Calculated properties

| Crystal | Theory | Remark | D(0 K) [eV] |
|---|---|---|---|
| gas-phase dissociation ZrCpF3⁻ → ZrCpF2⁻ + F | ωB97M-V//ωB97X-D3(BJ) | not checked against measurements | 6.19 |